DFT results

Task: estimate the Stillinger-Weber (force field) result for a 2D form of tungsten diselenide (+2% biaxial strain in its plane).
Answer: elastic strain energy 11.64 meV per atom and avg. in-plane σ_2D (tension > 0) 2.872 N/m

Q: What does MACE-MPA-0+D3(BJ) (machine-learned potential) give for cadmium thiogallate in Fd-3m, #227 (+2.4% uniaxial strain along [001])?
A: The elastic strain energy is 1.048 meV per atom and the stress along the uniaxial loading direction (positive for tension) is 0.704 GPa.

Q: What does MACE-MPA-0 (machine-learned potential) give for InGaAl2O6 in Cm, #8 (+1.5% biaxial strain in the (100) plane)?
A: The elastic strain energy is 4.003 meV per atom and the direction-averaged in-plane stress σ_ip (positive for tension) is 3.732 GPa.

Q: What does PET-OMat-S+D3(BJ) (machine-learned potential) give for Mg6ZnS7 in R-3m, #166 (-0.75% biaxial strain in the (0001) plane)?
A: The elastic strain energy is 1.047 meV per atom and the direction-averaged in-plane stress σ_ip (positive for tension) is -1.341 GPa.

Q: What does PBE give for GeSi9 in R3m (-2% uniaxial strain along [1-100])?
A: The elastic strain energy is 4.143 meV per atom and the stress along the uniaxial loading direction (positive for tension) is -3.160 GPa.

Task: estimate the PBE result for Ca2PbF6 in P-3m1, #164 (+0.5% biaxial strain in the (11-20) plane).
Answer: elastic strain energy 0.237 meV per atom and direction-averaged in-plane stress σ_ip (positive for tension) 0.517 GPa

Task: estimate the r2SCAN result for HgZn2SeTe2 in P3m1, #156 (-3.6% biaxial strain in the (0001) plane).
Answer: elastic strain energy 22.44 meV per atom and direction-averaged in-plane stress σ_ip (positive for tension) -3.519 GPa

Task: estimate the SevenNet-l3i5+D3(BJ) (machine-learned potential) result for GdOBr in P4/nmm (-2% biaxial strain in the (001) plane).
Answer: elastic strain energy 5.610 meV per atom and direction-averaged in-plane stress σ_ip (positive for tension) -2.339 GPa